Computed values

compound & space group & system & functional & remark & ΔEf [eV] \\
\hline
RbNaHgF6 & P312 & neutral Rb interstitial, 27-atom cell, from the pure elements & SevenNet-l3i5 (machine-learned potential) & - & -5.23 \\
Zn2Au2Ca3Sb4 & P-3m1 & neutral antimony on the zinc site (Sb_Zn), 44-atom supercell, elemental reference states & DFT (PBEsol) & - & 1.24 \\
Sc3TiN4 & Cmmm & neutral Ti vacancy, 32-atom cell, from the pure elements & PET-OMat-S (machine-learned potential) & - & 5.38 \\
Sn4Pt3La2Mg & P-4m2 & neutral lanthanum vacancy (V_La), 30-atom supercell, elemental reference states & DFT (PBEsol) & doubtful & 4.30 \\
SnSiGe2 & C222 & neutral Si vacancy (site 1 of 2), 24-atom cell, from the pure elements & HSE06 hybrid DFT & doubtful: it includes the strain energy of another functional's geometry & 2.98 \\
Au2Hf & I4/mmm & neutral gold vacancy (V_Au), Hf-rich environment, 27 atoms per supercell & MACE-MPA-0 (machine-learned potential) & - & 0.84 \\
Sc3AsTe3 & P21/m & neutral scandium vacancy (V_Sc) (next to 1 As and 5 Te), 28-atom supercell, elemental reference states & r2SCAN+D3(BJ) & - & 5.59 \\
YRhPtSi2 & I-4m2 & neutral Rh interstitial, 25-atom cell, from the pure elements & HSE06 hybrid DFT & doubtful: it includes the strain energy of another functional's geometry & 1.34 \\
NaHSe & Ama2 & neutral selenium vacancy (V_Se), 24-atom supercell, elemental reference states & r2SCAN meta-GGA & - & 2.28 \\
K2Sb2SeTe3 & P1 & neutral tellurium on the selenium site (Te_Se), 32-atom supercell, elemental reference states & r2SCAN meta-GGA & doubtful: it includes the strain energy of another functional's geometry & 0.47 \\
YHBr2 & R3m & neutral hydrogen vacancy (V_H), 28-atom supercell, elemental reference states & r2SCAN+D3(BJ) & - & 1.19 \\
Sn4Cu3CaO12 & Im-3 & neutral oxygen vacancy (V_O), 40-atom supercell, elemental reference states & DFT (PBEsol) & doubtful & 3.38 \\
BiSb2Te4 & R-3m & neutral bismuth vacancy (V_Bi), 28-atom supercell, elemental reference states & rev-vdW-DF2 & doubtful: it includes the strain energy of another functional's geometry & -0.42 \\
Ga5As4Sb & I-4 & neutral gallium on the antimony site (Ga_Sb), 40-atom supercell, elemental reference states & r2SCAN meta-GGA & doubtful & 1.63 \\
CdNi4Lu & F-43m & neutral helium interstitial (He_i), 24-atom supercell, elemental reference states & SevenNet-l3i5 (machine-learned potential) & - & 2.27 \\
WMo3Se8 & Imm2 & neutral Se vacancy (site 3 of 4), 24-atom cell, from the pure elements & HSE06 hybrid DFT & doubtful: it includes the strain energy of another functional's geometry & 3.16 \\
Ni11CoFe4 & C2/m & neutral nickel vacancy (V_Ni) (site 2 of 5), 48-atom supercell, elemental reference states & PET-OMat-S (machine-learned potential) & - & 1.73 \\
Mn2Cu2Ca3Sb4 & P-3m1 & neutral calcium vacancy (V_Ca) (9-fold site), 33-atom supercell, elemental reference states & r2SCAN meta-GGA & doubtful: it includes the strain energy of another functional's geometry & 3.11 \\
Ni4PdPt4Fe3 & Pm & neutral iron vacancy (V_Fe) (next to 5 Ni and 7 Pt), 24-atom supercell, elemental reference states & r2SCAN meta-GGA & doubtful: it includes the strain energy of another functional's geometry & 1.33 \\
Sn4PdRhCa2 & Amm2 & neutral calcium on the rhodium site (Ca_Rh), 32-atom supercell, elemental reference states & HSE06 hybrid DFT & doubtful: it includes the strain energy of another functional's geometry & 2.66 \\
Al8NP7 & P-4m2 & neutral interstitial phosphorus (P_i), 64-atom supercell, elemental reference states & r2SCAN meta-GGA & doubtful & 3.36 \\
Hf5Co2Au & I4/mcm & neutral Hf interstitial, 32-atom cell, from the pure elements & HSE06 hybrid DFT & doubtful: it includes the strain energy of another functional's geometry & 2.79 \\
CsLaTe2 & R-3m & neutral La vacancy, 28-atom cell, from the pure elements & HSE06 hybrid DFT & doubtful: it includes the strain energy of another functional's geometry & 8.36 \\
MnSnSb2O8 & Cmmm & neutral O interstitial, 24-atom cell, from the pure elements & DFT (PBEsol) & not the ground state & 2.17 \\
ZnCa4Sr3 & P4/mmm & neutral carbon interstitial (C_i), 32-atom supercell, elemental reference states & BEEF-vdW & doubtful: it includes the strain energy of another functional's geometry & 0.59 \\
Zn4HgCdS6 & P3m1 & neutral zinc vacancy (V_Zn) (site 3 of 4), 36-atom supercell, elemental reference states & r2SCAN meta-GGA & - & 4.44 \\
Sr8AuAs5 & I-4 & neutral As interstitial, 28-atom cell, from the pure elements & r2SCAN meta-GGA & - & -0.01 \\
InZr4SiC2 & P-6m2 & neutral silicon on the indium site (Si_In), 32-atom supercell, elemental reference states & HSE06 hybrid DFT & doubtful: it includes the strain energy of another functional's geometry & 0.37 \\
NbTa5C6 & P-3m1 & neutral carbon vacancy (V_C) (site 2 of 3), 48-atom supercell, elemental reference states & SevenNet-0 (machine-learned potential) & - & 0.61 \\
Ga2ZnCuLa & I-4m2 & neutral gallium vacancy (V_Ga), 25-atom supercell, elemental reference states & HSE06 hybrid DFT & doubtful: it includes the strain energy of another functional's geometry & 1.98 \\
Al2NiPtTi2 & P-6m2 & neutral titanium on the platinum site (Ti_Pt), 36-atom supercell, elemental reference states & r2SCAN+SOC & doubtful & 2.22 \\
Pd4La2As3P & P-4m2 & neutral palladium vacancy (V_Pd) (site 3 of 3), 40-atom supercell, elemental reference states & HSE06 hybrid DFT & doubtful: it includes the strain energy of another functional's geometry & 1.95 \\